DFT results

formula & case & theory & remark & E_pot relative to the resting slab plus the isolated projectile [eV] \\
\hline
pristine Cu(111) & one impact of a neutral 25 eV O atom, incident along the normal, on a line that passes 0.71 Å from Cu at the top and 1.90 Å from Cu at the top, slab at 0 K, at the moment of the greatest force on the projectile & PBEsol on r²SCAN geometries & not checked against measurements; one trajectory, not a mean & 9.36 \\
rearranged form of amorphous Si3N4 with F and NH & one impact of a neutral 5 eV H atom, incident along the normal, aimed at a point 0.1 Å from the highest Si atom, on a line that passes 0.69 Å from F 0.6 Å above the top and 0.10 Å from Si 0.8 Å below the top, slab at 0 K, at the moment of the greatest force on the projectile & r2SCAN & not checked against measurements; one trajectory, not a mean; a learned potential made the glass & 3.85 \\